DFT results

aqueous-phase rupture of the Si–O linkage by H2O, facilitated by H3PO4, in zirconium silicate modeled as the cluster Si(OH)3-OZr(OH)3, 3 additional explicit H₂O, etchant at 1 mol L⁻¹, associative reaction path; LC-ωPBE-D3(BJ)/SMD//B3LYP-D4 (remark: this method missed its lab check; in ωB97M-V/SMD it lies below a neighboring minimum, so is no barrier from that side; includes the metal's uptake of water; the metal may hold too few waters; forms with a further bridge, which can be much lower, were left out); Gibbs energy of the second transition state relative to the separated reactants (H transfer, 25 °C): 3.0 kJ/mol
gaseous MoO2ClBr⁻, doublet, anion of: bromochlorodioxomolybdenum; ωB97X-D3(BJ); Hirshfeld charge on the Mo atom: 0.62 e; Hirshfeld charge on each O atom: -0.45 e; Hirshfeld charge on the Cl atom: -0.36 e; Hirshfeld charge on the Br atom: -0.36 e; Hirshfeld spin population on the Mo atom: 0.79; Hirshfeld spin population on each O atom: 0.03
Si-N bond-breaking reaction in wet etching of silicon nitride by aqueous F⁻ (cluster model SiF3-N(SiH3)2), 3 additional explicit H₂O, etchant at 1 mol L⁻¹, associative reaction path; r2SCAN-D4/SMD//B3LYP-D4 (remark: this method missed its lab check; the change with temperature is unreliable; ωB97M-V's Si-N barriers are far below those from measured etch rates); log10 of the Eyring rate per bond in s⁻¹ (80 °C, 1 mol/L of etchant): 6.1
thermal ALD cycle Ta(CH3)3Cl2 → purge → SiH4 → purge for TaSi2 on the Si-terminated (10-12) surface of TaSi2, doses: 10 Pa for 2 s then 100 Pa for 10 s, with 5 s purges; a mean-field microkinetic model on rev-vdW-DF2 (worse than guessing on published processes) (remark: this model missed its lab check; the model has no sink for the precursor's carbon, so any that stays limits growth; saturation is unsure, as dense layers rebuild the surface; self-limited growth, with solid SiC favoured); net Si growth per cycle (100 °C): 0.88 atoms/nm²; net Ta growth per cycle (100 °C): 0.44 atoms/nm²
gas-phase dissociation SiF3(SMe)⁺ → SiF2(SMe) + F⁺; ωB97M-V//ωB97X-D3(BJ) (remark: not checked against measurements); dissociation energy at 0 K: 14.54 eV
4H-SiC (space group P63mc), In on C's site, on the 2b site with 4 Si neighbours at a mean 1.88 Å; r2SCAN with HSE06 band edges (remark: such peaks were too low in GaN; this method missed its lab check on levels); emission peak if radiative (hole capture at charge -1): 1.91 eV
Ni substituting for one Ir atom at a depth of 3.5 Å in Si-terminated IrSi(011), indexed with b < a < c; BEEF-vdW on rescaled rev-vdW-DF2 geometries (remark: the same calculation in rev-vdW-DF2 missed its lab check on pure metals); substitution energy (Ni taken from ferromagnetic solid Ni, Ir returned to solid Ir): 0.09 eV
amorphous In-Ga-Zn oxide (In:Ga:Zn = 2:1:2), Ga atom (neighbours O at 1.84, 1.91, 2.07 and 2.15 Å; H at 1.68 Å; nearest metal Zn at 2.94 Å; 1.68 Å from the defect) at an O vacancy holding one H (charge -1; as H on metal; the missing O was bonded to 1 In, 1 Ga and 1 Zn; nearest metals Ga at 1.9 Å, Zn at 1.9 Å, In at 2.2 Å, In at 3.5 Å and Ga at 3.5 Å); HSE06 ΔSCF on r2SCAN geometries (remark: not checked against measurements; a learned potential made the glass; it may ionize in a larger cell; metals trap two of the electrons, and in HSE06 such forms are almost never as stable as charge +1; without the cell's charged background, about 0.2 eV higher per unit of positive charge); core-level Ga 2p binding-energy shift (relative to its element's mean in the defect-free film): 0.25 eV